First-principles data

Formula, Space group, System, Theory, Remark, Result
MgZn2O3 (11-20), P3m1, d_slab = 9.7 Å, DFT-PBEsol, -, avg. NN distance rNN 1.924 angstrom; separation of the film's two opposite outermost atomic planes 8.112 angstrom; shortest nearest-neighbor distance 1.847 angstrom
Co, -, "(111) film, about 8 Å thick, with Ru for the outermost Co", PBE+rVV10L, -, electronic DOS in a window of about ±0.2 eV centered on the Fermi energy 1.656 states/eV per atom; spin polarization near EF -12.91 %; largest local magnetic moment (spin contribution) 1.390 Bohr magnetons
CsRb3H4, Pm-3m, -, DFT-PBEsol, -, theoretical density 2.976 g/cm^3; avg. NN distance rNN 3.016 angstrom; cell parameter a 6.032 angstrom; Cs–neighbour distance averaged over the 6 closest atoms 3.016 angstrom; Rb–neighbour distance averaged over the 6 closest atoms 3.016 angstrom
Co2Cu3, Immm, -, MACE-MPA-0 (machine-learned potential), -, polycrystalline shear modulus in the Voigt-Reuss-Hill approximation 63.92 GPa; modulus of elasticity (Hill average) 167.4 GPa
ZrWC, P3m1, -, SevenNet-l3i5 (machine-learned potential), -, bulk modulus B 192 GPa
ordered Sn0.5Si0.5C (11-20), P3m1, d_slab = 5.0 Å, DFT-PBE, -, avg. NN distance rNN 1.905 angstrom; separation of the film's two opposite outermost atomic planes 3.807 angstrom; shortest nearest-neighbor distance 1.607 angstrom
ordered Al0.25In0.75P, P-43m, "Al_In⁰ center, 32-atom supercell, referenced to the pure elements", DFT-PBEsol, -, formation energy -0.68 eV
BiSbSeTe2, -, "V_Te⁰ center (site 3 of 4) in a sheet, 20-atom host supercell", DFT-r2SCAN, doubtful, E_vac − E_CBM 4.45 eV
FeCoNi, I4mm, -, MEAM (force field), -, average volume per atom 11.3 Å3/atom
alpha-Sr2CrO4 (001), I4/mmm, d_slab = 12.5 Å, DFT-PBE, doubtful: it includes the strain energy of another functional's geometry, E_surf 0.62 J/m²
Ba3SnS5, I4/mcm, "V_Ba⁰ center (8-fold site), 36-atom host supercell", DFT-PBEsol, -, average outward movement of the atoms coordinating the defect site 0.110 angstrom; greatest distance moved by any host atom 0.251 angstrom
ordered Mg0.5Zn0.5O (11-20), R-3m, d_slab = 4.6 Å, PBE+D3(BJ), doubtful: it includes the strain energy of another functional's geometry, E_surf 2.25 J/m²
TaWMoSi6, Fmm2, "V_Si⁰ center (next to 3 Mo, 5 Si, 1 Ta and 1 W), 27-atom host supercell", rSCAN, "doubtful: the average over energy may be far from the value at the Fermi level itself, and can even change the other way", electronic DOS in a window of about ±0.4 eV centered on the Fermi energy 0.326 states/eV per atom
MoGaAs, Fmm2, biaxially strained by +0.8% in the (110) plane, DFT-PBE, -, electronic DOS in a window of about ±0.4 eV centered on the Fermi energy 0.277 states/eV per atom
WMo3S6Se2, P-6m2, "neutral Mo vacancy (site 2 of 2), 36-atom cell", PBE+D3(BJ), -, average outward movement of the atoms coordinating the defect site 0.051 angstrom; greatest distance moved by any host atom 0.076 angstrom
MnP-type PtSi (010), -, d_slab = 5.4 Å, optB88-vdW, doubtful: it includes the strain energy of another functional's geometry, E_surf 1.59 J/m²